## amorphous In-Ga-Zn oxide (In:Ga:Zn = 3:1:2), Zn atom (bonded to 4 O; 3.90 Å from the defect) at interstitial H (charge +1; as a hydroxyl; nearest metals In at 2.4 Å, In at 2.4 Å, Ga at 2.4 Å, Zn at 2.6 Å and Zn at 3.2 Å)
LAK on r2SCAN geometries results
remark: such values missed their lab check; a learned potential made the glass
quadrupole coupling C_Q of ⁶⁷Zn: 19.4 MHz

## Ru thermal ALD on Ru(101̄1) with Ru(Me-amd)2(CO)₂ as the precursor and SiH₄ as the co-reactant, doses: 10 Pa for 2 s then 100 Pa for 10 s, with 5 s purges, Me-amd: N,N'-dimethylacetamidinate
a mean-field microkinetic model on RPBE//rev-vdW-DF2 (worse than guessing on published processes) results
remark: this model missed its lab check; the precursor already loosens a ligand as it lands; the model has no sink for the precursor's carbon, so any that stays limits growth; no growth of Ru, with solid Si favoured; that may be false, as this functional puts deposition too far uphill
net Ru growth per cycle (100 °C): 0.00 atoms/nm²
net Ru growth per cycle (200 °C): 0.00 atoms/nm²
net Ru growth per cycle (300 °C): 0.00 atoms/nm²
net Ru growth per cycle (400 °C): 0.00 atoms/nm²

## reaction Ti(CH3CH(CH3)O)2* → Ti(CH3CH(CH2)O)(CH3CH(CH3)O)* + H* on Si/Ti-terminated C54-TiSi2(131) (axes a < b < c)
harmonic transition-state theory on r2SCAN+rVV10//rev-vdW-DF2 results
remark: the same calculation in rev-vdW-DF2 missed its lab check on barriers; the barrier may be too low, as DFT didn't follow the whole path
log10 of the forward rate constant in s⁻¹ (200 °C): 4.5
log10 of the forward rate constant in s⁻¹ (300 °C): 5.8
log10 of the forward rate constant in s⁻¹ (400 °C): 6.8
log10 of the backward rate constant in s⁻¹ (300 °C, per site at unit coverages): 8.6

## α-cristobalite SiO2(101) with 2.4 OSiMe3 and 2.4 OH per nm², S atom (bonded to C and Si of the surface) of reacted atomic S (turned into CH3S (with CH3 from the slab, on Si)), coverage 0.61 per nm²
r2SCAN+rVV10 results
remark: one of several forms of this termination; other products may be lower
bond length S-C (to the surface): 1.83 Å
bond length S-Si (to the surface): 2.15 Å
height above the adsorbate-free surface's top heavy atom: -0.8 Å

## gas-phase protolysis Mo((CH3)3CN)2Cl2 + CH3OH → Mo((CH3)3CN)2(CH3O)Cl + HCl
ωB97X-D3(BJ) results
Mo-Cl distance (reacting bond in the first reactant): 2.29 Å
Mo-Cl Mayer bond order (reacting bond in the first reactant): 0.93
Hirshfeld charge on the Mo in the first reactant: 0.70 e
H-O distance (reacting bond in the second reactant): 0.96 Å
H-O Mayer bond order (reacting bond in the second reactant): 0.98

## the reaction cyclo[C(CH2CH3)CH(O)CHCHCH]* → cyclo[C(CHCH3)CH(O)CHCHCH]* + H* on Rh(100)
harmonic transition-state theory on RPBE//rev-vdW-DF2 results
log10 of the forward rate constant in s⁻¹ (200 °C): 8.9
log10 of the forward rate constant in s⁻¹ (300 °C): 9.6
log10 of the forward rate constant in s⁻¹ (400 °C): 10.1
log10 of the backward rate constant in s⁻¹ (300 °C, per site at unit coverages): 7.9

## pristine copper (111) substrate, C atom (bonded to 3 H and N; one of 8 alike) of intact adsorbed Ge(NMe2)4, coverage 1.14 × 10¹⁴ cm⁻²
r2SCAN ΔSCF on r2SCAN+rVV10 geometries results
remark: not checked against measurements
initial-state part of the C 1s shift (relative to C bonded to 3 H and N in gaseous Ge(NMe2)4, after adding the adsorbate-free surface's work function): 1.86 eV

## monoclinic HfO₂ (P2₁/c), La–C defect pair (La_Hf–C_O), charge 0, at a 4-fold site of O, C1 symmetry, local vibrational mode: the highest of 2, mainly a stretch of O-C
r2SCAN results
share of the mode's kinetic energy (on the defect's C): 0.57
share of the mode's kinetic energy (on an O 1.41 Å from the defect's C): 0.42

## dissociation of adsorbed CHCCHCHCCH₂C into adsorbed CCH₂CCHCHCC and H on Ir(100)
rev-vdW-DF2 results
remark: not checked against measurements
reaction energy (each species adsorbed separately): 0.28 eV

## Ge, Si–N defect pair (Si_Ge–N_Ge), using measured cell parameters, net charge +1
r2SCAN results
Bader charge of Ge (mean over 3 atoms 2.7 Å from the defect's centre): 0.34 e
Bader charge of Ge (mean over 3 atoms 3.0 Å from the defect's centre): -0.06 e
Bader charge of Ge (mean over 6 atoms 4.1 Å from the defect's centre): -0.01 e
Bader charge of Ge (mean over 3 atoms 4.8 Å from the defect's centre): 0.00 e

## amorphous In-Ga-Zn oxide (In:Ga:Zn = 2:1:3), In atom (bonded to 5 O; to 6 O without the defect; 2.44 Å from the defect) at an O vacancy (charge +2; the missing O was bonded to 3 In and 1 Zn; nearest metals In at 2.3 Å, In at 2.3 Å, In at 2.4 Å, Zn at 2.8 Å and Zn at 3.3 Å)
LAK on r2SCAN geometries results
remark: such values missed their lab check, which had only other elements; a learned potential made the glass
quadrupole coupling C_Q of ¹¹⁵In: 212 MHz

## hydroxyl-terminated wurtzite ZnO(0001) with bridging OH at a surface density of 5.6 nm⁻², B atom (in B2H6; bonded to 4 H) of reacted B2H6 (rearranged), coverage 0.92 × 10¹⁴ cm⁻²
r2SCAN ΔSCF on r2SCAN+rVV10 geometries results
remark: not checked against measurements; the slab has an unscreened polarization field; other products may be lower
core-level B 1s binding-energy shift (relative to B bonded to 4 H and B in gaseous B2H6): -4.83 eV
initial-state part of the B 1s shift (relative to B bonded to 4 H and B in gaseous B2H6): -2.72 eV
final-state (screening) part of the B 1s shift (relative to B bonded to 4 H and B in gaseous B2H6): -2.11 eV

## O interstitial in amorphous Ga-Zn-O (Ga:Zn = 1:2), site stable as a peroxide at charge 0, O coordinated by Ga (1.94 Å) and Ga (1.94 Å), its partner O by Zn (2.05 Å) and Zn (2.06 Å)
HISS results
remark: a learned potential made the glass; not checked against measurements, and a related check on crystals missed; one site in one model; a lower form exists; includes a lasting rearrangement of the glass
transition level below conduction band (0/-2): 1.88 eV
transition level above valence band (0/-2): 1.82 eV

## intact O site in the near-interface region of SiO₂ on Si(110), 0.7 Å into the amorphous SiO2 from interface 1, total charge +1, reaction: H in a bond of the channel → H on the interface's O
r2SCAN + transition-state theory with a kT/h prefactor results
remark: one path at one site in one model; not checked against measurements
log10 of the zero-point-corrected reverse rate per second (at 125 °C): -1.7
log10 of the zero-point-corrected reverse rate per second (at 400 °C): 4.5

## Rh SIA diffusion along the Σ3(112)[11̄0] STGB of CsCl-type RhAl
RPBE results
remark: not checked against measurements
migration barrier in the easiest direction minus the bulk's, plus the segregation energy: -1.94 eV

## ZnTe, H–Cl defect pair (Hᵢ–Cl_Te), charge 0, C2v symmetry, local vibrational mode: the 3rd highest of 4, a bend or wag of H across its bonds to Zn and Zn
r2SCAN results
harmonic wavenumber: 563 cm-1
harmonic wavenumber (64-site cell, one k-point): 559 cm-1
harmonic wavenumber (D in place of the defect's H): 400 cm-1

## melt-quenched amorphous InGaZnO₄ (quench rate 3 K/ps), O atom (of a hydroxyl; neighbours Ga at 1.95 Å (which has 4 O), Zn at 2.05 Å (4 O), Zn at 2.11 Å (4 O); H at 1.021 Å; 1.02 Å from the defect) at an O vacancy holding two H (charge +2; as one H on metal and a hydroxyl; the missing O was bonded to 2 In and 2 Zn; nearest metals In at 2.1 Å, In at 2.1 Å, Zn at 2.2 Å, Zn at 2.5 Å and Ga at 3.4 Å)
LAK on r2SCAN geometries results
remark: such values missed their lab check; a learned potential made the glass
quadrupole coupling C_Q of ¹⁷O: -3.14 MHz
field-gradient asymmetry η: 0.71

## ZnTe:Br (F-43m, [Br] = 1.1×10²¹ cm⁻³, 6.25% of the Te sublattice), non-SOC calculation, ordered array of charge-neutral dopants, undoped r2SCAN+rVV10 cell parameters
TASK on r2SCAN geometries results
remark: not checked against measurements
number of free electrons per dopant: 1

## HfO₂ (amorphous) on MoS₂ (monolayer), Hf atom (bonded to 5 O at 1.93 to 2.36 Å and 1 S at 2.94 Å; 2.1 Å from the defect's centre; 1.4 Å into the amorphous HfO2 from the interface) at an O dangling bond (backed by two Hf) (charge 0; spin moment 1 μB; 1.2 Å into the amorphous HfO2 from the interface) in a stack
HSE06 on HSE06+D3(BJ) geometries results
remark: one small model of the interface
intrinsic-atomic-orbital (IAO) charge of Hf (ground state): 1.48 e

## interstitial H atom in the vicinity of the a-Al₂O₃/a-SiO₂ interface, on the a-SiO₂ side, 0.7 Å from interface 1, bonds: 1 O at charge +1, 2 Al at charge -1
r2SCAN results
remark: one site in one model; a metastable level in HSE06; the same calculation in HSE06 missed its lab check
transition level above valence band of amorphous Al2O3 (+1/0): 4.26 eV

## freestanding (100)-oriented ZrO₂ thin film 6 cation layers thick, cut from the ferroelectric orthorhombic Pca2_1 phase, clean 1×2 slab, polar direction c, 1 V_O and 1 substitutional Ca on Zr sites per 51 Å² cell, dopants in cation layer 1 (surface)
r2SCAN+rVV10 results
remark: not checked against measurements; the doped film is only metastable
mean change on doping in the bond vectors of cation layer 1 (counted from the face near the dopants): 0.73 Å
mean change on doping in the bond vectors of cation layer 2 (counted from the face near the dopants): 0.46 Å
mean change on doping in the bond vectors of cation layer 3 (counted from the face near the dopants): 0.21 Å
mean change on doping in the bond vectors of cation layer 4 (counted from the face near the dopants): 0.09 Å
mean change on doping in the bond vectors of cation layer 5 (counted from the face near the dopants): 0.06 Å
mean change on doping in the bond vectors of cation layer 6 (counted from the face near the dopants): 0.04 Å

## amorphous SiOCN network in which 11% of the atoms are hydrogen (simulation cell Si₄₀O₄₀N₁₈C₁₀H₁₄), reaction Si-O + CH3OH → Si-OCH3 + H-O of one molecule with one Si-O bond, site selected as typical, Si–O distance 1.62 Å, first shell of 2 O and 2 N for the attacked Si and 2 Si for the leaving O, Si–O–Si = 130°
PBE0-D3(BJ) on r2SCAN+rVV10 geometries results
remark: the glass is a bond-switching model
calculated gap of the cell at Γ (before the molecule comes): 6.04 eV
calculated gap of the cell at Γ (with the molecule beside it, before it reacts): 6.07 eV
calculated gap of the cell at Γ (at the transition state): 5.91 eV
calculated gap of the cell at Γ (in the product): 6.18 eV

## BP (F-43m) with Sn on 3.12% of the B sites (1.3×10²¹ cm⁻³), periodic array of neutral dopants, at the undoped r2SCAN lattice, site symmetry -43m
r2SCAN results
remark: not checked against measurements
mean nearest-neighbor distance of Sn: 2.321 Å
displacement of Sn from the lattice site: 0.00 Å
mean nearest-neighbor distance of the replaced atom in the undoped host: 1.964 Å

## amorphous GeSe₂ network, reaction Ge-Se + H2 → Ge-H + H-Se of one molecule with one Ge-Se bond, single reaction site picked for a low TS: breaking bond 2.53 Å, first shell of attacked Ge 3 Se, first shell of leaving Se 2 Ge, angle at leaving atom 89°
PBE0-D3(BJ) on r2SCAN+rVV10 geometries results
remark: a learned potential made the glass
calculated gap of the cell at Γ (before the molecule comes): 2.39 eV
calculated gap of the cell at Γ (with the molecule beside it, before it reacts): 2.40 eV
calculated gap of the cell at Γ (at the transition state): 2.53 eV
calculated gap of the cell at Γ (in the product): 2.31 eV